Formula & Symmetry & System & Theory & Remark & Result \\
\hline
amorphous ternary oxide containing indium and zinc in a mole ratio of 2 to 1 & - & O atom (bonded to 3 In; 2.83 Å from the defect) at an O vacancy holding two H (charge +2; as one H on metal and a hydroxyl; the missing O was bonded to 3 In and 1 Zn; nearest metals In at 2.1 Å, In at 2.1 Å, In at 2.6 Å, Zn at 2.9 Å and In at 3.2 Å) & LAK on r2SCAN geometries & such values missed their lab check; a learned potential made the glass & ¹⁷O quadrupolar coupling constant C_Q 4.77 MHz \\
non-crystalline Ti72N18O10 & - & prepared by the melt-quenching technique & PBEsol & a learned potential made the glass & typical dNN(O–O) 3.22 Å; typical distance from O to its nearest N neighbor 3.10 Å; typical distance from O to its nearest Ti neighbor 1.99 Å; typical dNN(N–N) 2.96 Å; typical distance from N to its nearest Ti neighbor 2.00 Å; typical dNN(Ti–Ti) 2.67 Å \\
non-crystalline InGaZnO4 & - & In atom (bonded to 6 O; 3.39 Å from the defect) at interstitial H (charge +1; as a hydroxyl; nearest metals Ga at 2.3 Å, In at 2.5 Å, Zn at 2.5 Å, In at 2.8 Å and In at 3.4 Å) & r²SCAN & not checked against measurements; a learned potential made the glass; includes a lasting rearrangement of the glass; without the cell's charged background, about 0.2 eV higher per unit of positive charge; with the core hole its sign may differ & In 1s XPS binding energy shift (initial-state approximation) referenced to the mean of all In sites in the defect-free film 0.00 eV; In 1s binding energy shift without final-state effects, relative to the same atom in the absence of the defect -0.02 eV \\
monoclinic HfO2 & - & W-vacancy pair (W_Hf–V_Hf), μ_tot(q = +2) = 2 μB, μ_tot(q = +1) = 1 μB & HISS & the same atoms are lower as another defect; the pair isn't bound at some charges; such barriers missed their lab check, and real ones can be far lower & Marcus electron-capture barrier, q = +2 1.76 eV \\
organosilicate glass (SiCOH) with 25% of its bridges as Si-CH2-Si (Si32C16O48H32 model) & - & reaction Si-O + CH3OH → Si-OCH3 + H-O of one molecule with one Si-O bond, at the bond with the lowest TS energy found & PBE0-D3(BJ) on r2SCAN+rVV10 geometries & barely checked against measurements; the glass is a bond-switching model; probably about 0.2 eV too low, to judge by coupled cluster on molecules & E_act with respect to the molecule's most favorable state next to the bond 1.34 eV \\
the reaction HCHO* → HCO* + H* on Rh(111) precovered with 2.5 Me-amd per nm² & - & 1.57 nm² cell, Me-amd: N,N'-dimethylacetamidinate & harmonic transition-state theory on RPBE//rev-vdW-DF2 & any barrier to entering the layer is left out & common logarithm of the reaction probability per surface collision from the gas phase at 300 °C, layer blocking not included -2.8 \\
amorphous In-Ga-Zn oxide (In:Ga:Zn = 1:3:6) & - & O atom (of a hydroxyl; neighbours Zn at 1.90 Å (which has 4 O), Zn at 2.21 Å (5 O), In at 2.30 Å (6 O); H at 0.997 Å; 1.0 Å from the defect) at interstitial H (charge -1; as a hydroxyl; nearest metals Zn at 2.3 Å, Zn at 2.4 Å, Ga at 2.6 Å, Zn at 2.6 Å and In at 3.0 Å) & r2SCAN ΔSCF & a learned potential made the glass; metals trap two of the electrons, and in HSE06 such forms are almost never as stable as charge +1; includes a lasting rearrangement of the glass; without the cell's charged background, about 0.2 eV higher per unit of positive charge & core-electron binding energy shift ΔCEBE of O 1s from the O mean in the defect-free film 0.16 eV \\
MoN & Pnma & vacancy-assisted Ta migration, on the Mo site, paired with a V_Mo, axes b < c < a & optB86b-vdW on r2SCAN geometries & the same calculation in r2SCAN missed its lab check; the perfect host can distort, which makes this less sure; a lower path may be missing & Q at fixed vacancy concentration 2.88 eV \\
hexagonal wurtzite Al0.75Sc0.25N with a cation-site Hf fraction of 2.08% and an anion-site C fraction of 2.08% & - & σ = 0, Al35Sc12HfCN47 SQS (one configuration), lowest path found for P reversal of 48 f.u., no constraint on the path & r2SCAN+rVV10 & not checked against measurements & barrier height for polarization switching 68.9 meV per formula unit \\
Si & Fd-3m & Ta interstitial at the perfect 60° dislocation, Burgers vector 1/2⟨110⟩, line along ⟨110⟩, glide plane (111), core structure: glide set, with a 5/7 ring and its core atoms paired along the line, one defect per 15.4 Å of line & HSE06 on r2SCAN geometries & the same calculation in r2SCAN missed its lab check & Eb to the dislocation (Eb > 0 attractive), EF at midgap, q_core = +1, q_bulk = 0 0.90 eV; binding energy to the dislocation in charge state +1 (positive = attractive) 0.92 eV; binding energy to the dislocation in charge state 0 (positive = attractive) 0.73 eV \\
Al2Cu & I4/mcm & freestanding 3.11 nm (110) film, ordered nitrogen adsorption at 4.9 atoms/nm² on the upper face of a slab of 29 atomic planes, each side ending in Al initially 1.35 Å from the Al plane beneath, conduction along [1-1-1] at 300 K & PBEsol on rescaled r2SCAN geometries & not checked against measurements & Sharvin conductance per unit width 24.0 G₀/nm; area-specific ballistic conductance G_bal/A 0.596 ×10¹⁵ S/m²; area-normalized ballistic conductance relative to bulk 0.606; conductivity ratio σ/σ_bulk assuming equal, constant relaxation times 0.413; ballistic conductance relative to the clean film along the same crystal direction 0.728 \\
amorphous ternary oxide containing gallium and zinc in a mole ratio of 2 to 1 & - & Zn atom (bonded to 3 O at 1.90 to 1.94 Å), pristine, quenched model 3 & LAK on r2SCAN geometries & such values missed their lab check; a learned potential made the glass & C_Q(⁶⁷Zn) 49.9 MHz \\
amorphous ternary oxide containing gallium and zinc in a mole ratio of 1 to 2 & - & O atom (neighbours Ga at 1.88 Å (which has 4 O), Ga at 1.88 Å (4 O), Zn at 2.04 Å (3 O); 3.13 Å from the defect) at an O vacancy with one H 2.4 Å away (charge -1; as H on metal; the missing O was bonded to 1 Ga and 3 Zn; the metals nearest to the vacant site are Zn at 1.6 Å, Ga at 1.8 Å, Zn at 2.0 Å, Zn at 2.5 Å and Zn at 3.5 Å) & r2SCAN ΔSCF & not checked against measurements; a learned potential made the glass; metals trap two of the electrons, and in HSE06 such forms are almost never as stable as charge +1; without the cell's charged background, about 0.2 eV higher per unit of positive charge & core-electron binding energy shift ΔCEBE of O 1s from the O mean in the defect-free film -0.28 eV \\
Ga vacancy in the interface region of an Al2O3 overlayer on Ga-terminated GaAs(001) & - & 9.0 Å into the GaAs from interface 2, the lower cation-terminated (001) face of GaAs against Al2O3, at a site bonded to 4 As & HSE06 & one site in one model; a metastable level; this method missed its lab check & E(-1/-2) − EV, with EV of GaAs 0.39 eV; (-1/-2) charge transition level below the CBM of GaAs 0.86 eV; trap energy ET − EV for the -1/-2 transition, with respect to the a-Al2O3 valence band 3.19 eV; E_CBM(a-Al2O3) − ε(-1/-2) 2.25 eV \\
hydroxylated MgO(111), with 13.1 bridging OH per nm² & - & band of the bend of OH bonded to three Mg (mixed with the bend of OH bonded to Hf and three Mg; the 3rd highest in wavenumber of 4 such; 3 modes per cell) at the reacting site after the step O-H* + Hf(NMe2)4 → O-Hf(NMe2)3* + HNMe2, 0.9 nm² surface cell & rev-vdW-DF2 & such values missed their lab check in r2SCAN+rVV10; the product may have lower forms & harmonic band position averaged over modes with intensities as weights 775 cm⁻¹ \\
ordered ZnSe0.25S0.75 & P-43m & interstitial Mg atom, ordered alloy & HSE06 & a lower state may be missing; the guest may have taken a host atom's site; the host's gap may be too narrow; this method missed its lab check & ε(2+/0) − Ev 2.55 eV; Ec − ε(2+/0) 0.48 eV \\
W & Im-3m & atomic oxygen adsorbed on the (110) surface, O bound to 3 terrace W midway between steps, O–O spacing 8.2 Å parallel to the steps, which run along [1-11] between 11.6 Å terraces on non-reconstructed vicinal (5 4 -1) & PBEsol & - & Δz above the unrelaxed top layer of the terrace 1.16 Å; minimum O-W distance 2.04 Å \\
TiSi(210) surface step from Si2H6* + I* to SiH3SiH2* + HI* (reaction on the Si-terminated slab, bulk cell b < c < a) & - & - & harmonic transition-state theory on rev-vdW-DF2 & this method missed its lab check on barriers; an adsorbate has partly split; only an estimate, as no saddle converged & log10 of the forward rate constant in site⁻¹ s⁻¹ at 200 °C and unit coverages -0.3; log10 of the forward rate constant in site⁻¹ s⁻¹ at 300 °C and unit coverages 2.1; log10 of the forward rate constant in site⁻¹ s⁻¹ at 400 °C and unit coverages 3.9 \\
beta-Si3N4 & - & Mg-Ti pair (Mg_Si–Ti_Si), -1 charge state, S = 1/2, symmetry close to C1 & DD-PBE0 on HSE06 geometries & - & total magnesium spin population 0.00 electrons; total nitrogen spin population 0.99 electrons; total silicon spin population 0.01 electrons; total titanium spin population 0.00 electrons \\
gaseous IrO2I2 & - & name: diiododioxoiridium & binary-encounter-Bethe (BEB) theory on G0W0 levels//ωB97X-D3(BJ) & not checked against measurements & peak electron-impact TICS 18.4 Å²; position of the maximum in the electron ionisation cross-section 70 eV \\
cubic Y2O3 & Ia-3 & Ti on the Y site, 6-fold O-coordinated Y site, mean distance 2.28 Å, total magnetic moment 1 μB for q = +2 and 0 μB for q = +1, metastable configuration for q = +1 & HSE06 & such values missed their lab check & effective vibrational energy ħΩ of the charge +2 state along the +2/+1 configuration coordinate 29 meV; Franck–Condon relaxation energy in charge state +1 after a vertical transition from charge state +2 1.37 eV; Huang–Rhys factor S for relaxation in charge state +1 from the geometry of charge state +2 40; effective vibrational energy ħΩ of the charge +1 state along the +2/+1 configuration coordinate 30 meV; luminescence band width at 0 K for capture of an electron by the defect with charge +2 0.51 eV \\
non-crystalline Ga2O3 & - & O atom (bonded to 3 Ga; 3.72 Å from the defect) at an O vacancy (charge +2; the missing O was bonded to 3 Ga; nearest metals Ga at 1.9 Å, Ga at 1.9 Å, Ga at 2.0 Å, Ga at 3.1 Å and Ga at 3.2 Å) & LAK on r2SCAN geometries & such values missed their lab check; a learned potential made the glass & ¹⁷O quadrupolar coupling constant C_Q 3.92 MHz \\
single Cr atom on unsupported pristine trigonal-prismatic (1H) monolayer WSe2 at 6% equibiaxial tensile strain & - & - & r2SCAN+rVV10 & this method missed its lab check; the top is a crossing of two electronic states & transition-state energy for penetration relative to the free atom -0.47 eV; transition-state energy for passing through the sheet, relative to bulk Cr 3.28 eV \\
the reaction 1/2 Pt(s) + PtF6(g) → 3/2 PtF4(s) & - & - & RPBE//rev-vdW-DF2 & this method missed its lab check, putting depositions too far uphill & electronic energy change of the reaction, ΔE -0.98 eV; Gibbs reaction energy at 200 °C, all gases at 1 bar each 0.13 eV; Gibbs reaction energy at 300 °C, all gases at 1 bar each 0.35 eV; Gibbs reaction energy at 400 °C, all gases at 1 bar each 0.56 eV \\